First-principles data

## monoclinic SiSe2 (P2_1/c), silicon-site lead (site 2 of 2), substituted fraction x = 1/8
hybrid DFT (HSE06) results
computed HOMO-LUMO gap: 1.514 eV

## cubic Fe3As (Pm-3n), neutral iron antisite on the arsenic site, supercell size: 32 atoms
DFT (PBEsol) results
density of electronic states g(E) within roughly 0.4 eV on either side of the Fermi level: 0.755 states/eV per atom
spin polarization near the Fermi level: -21.04 %
total spin magnetic moment of the cell: 56.97 μB
maximum atom-resolved spin moment: 2.530 μB

## orthorhombic ZrTiTa2Si8 (Amm2)
AM05 results
density of electronic states g(E) within roughly 0.4 eV on either side of the Fermi level: 0.418 states/eV per atom

## hexagonal Nb4ZnSnC2(11-20) slab (P-6m2), 6.3 Å thick
DFT (PBEsol) results
surface energy: 2.39 J m⁻²

## monoclinic PbN3Cl (P2_1/m), neutral nitrogen vacancy (site 1 of 3), supercell size: 40 atoms
hybrid DFT (HSE06) results
computed largest energy gap near the Fermi level: 2.667 eV
computed HOMO-LUMO gap: 0.975 eV
total spin magnetic moment of the cell: 1 μB
maximum atom-resolved spin moment: 0.174 μB

## AlB2-type TaB2 (P6/mmm), boron-site bromine, substituted fraction x = 1/16
hybrid DFT (HSE06) results
energy of substitution: 9.17 eV

## monoclinic Hf2TiSnS8 (C2/m), nanosheet, 2-layer-thick film
r2SCAN+D3(BJ) results
average nearest-neighbor distance: 2.486 Å
vertical height h between the lowest and highest atoms: 9.033 Å
average spacing between neighboring layers: 5.899 Å

## Ru2CoNi (P-6m2)
PET-OMat-S (machine-learned potential) results
c44: 100.7 GPa
Poisson's ratio from the Hill-averaged bulk and shear moduli: 0.289
aggregate compressional wave velocity VP: 5.993 km/s
polycrystalline shear wave velocity: 3.262 km/s
elastic Debye temperature θD: 468.4 K

## BaAg5Zn2 (Immm)
r2SCAN+rVV10 results
density of electronic states g(E) within roughly 0.2 eV on either side of the Fermi level: 0.403 states/eV per atom

## monoclinic MgZn2SSe2 (Cm), selenium-site tellurium (site 3 of 4), substituted fraction x = 1/8
hybrid DFT (HSE06) results
computed largest energy gap near the Fermi level: 2.597 eV
computed HOMO-LUMO gap: 2.597 eV

## tetragonal SrPdAgSi2(100) slab (I-4m2), 4.3 Å thick
DFT (LDA) results
remark: doubtful: it includes the strain energy of another functional's geometry
surface energy: 1.10 J m⁻²

## tetragonal Zr4WZn3(110) slab (P4/mmm), 7.1 Å thick
r2SCAN+SOC results
remark: doubtful: it includes the strain energy of another functional's geometry
surface energy: 1.91 J m⁻²

## monoclinic VSi2O6(001) slab (C2/c), 10.0 Å thick
DFT (r2SCAN) results
average nearest-neighbor distance: 1.638 Å
geometric slab thickness excluding atomic radii: 10.11 Å
shortest interatomic contact: 1.572 Å

## YAg2In, (110) film, about 10 Å thick
HSEsol results
density of electronic states g(E) within roughly 0.2 eV on either side of the Fermi level: 0.431 states/eV per atom

## monoclinic La3Sc3As2S (Cm)
DFT (r2SCAN) results
formation energy from the elements: -1.23 eV/atom

## monoclinic Au3Cu7(100) slab (C2/m), 13.3 Å thick
hybrid DFT (HSE06) results
remark: doubtful: it includes the strain energy of another functional's geometry
surface energy: 1.25 J m⁻²

## trigonal ZnNbF6 (P312), neutral niobium self-interstitial, 24-atom supercell, elemental reference states
DFT (r2SCAN) results
formation energy E_f: 0.56 eV

## hexagonal MnCuGa(11-20) slab (P6_3/mmc), 8.2 Å thick
BEEF-vdW results
workfunction: 4.75 eV

## orthorhombic RuAl2 (Fddd)
rev-vdW-DF2 results
computed HOMO-LUMO gap: 0.095 eV

## rhombohedral Ti2AlN (R3m), neutral aluminum self-interstitial, 28-atom supercell, elemental reference states
DFT (LDA) results
remark: doubtful: it includes the strain energy of another functional's geometry
formation energy E_f: 1.03 eV

## orthorhombic UH2O4 (Cmce), neutral oxygen self-interstitial, 56-atom supercell, elemental reference states
MACE-MPA-0 (machine-learned potential) results
formation energy E_f: 1.16 eV

## Te2As2Se (R-3m)
mTASK results
computed minimum vertical band gap: 0.939 eV

## orthorhombic Co2Pt6Ni (Fmmm)
r2SCAN+rVV10 results
remark: doubtful: it includes the strain energy of another functional's geometry
formation energy from the elements: -0.14 eV/atom

## tetragonal Al2SiTe(110) slab (I-42d), 14.7 Å thick
HISS results
computed E_gap: 1.27 eV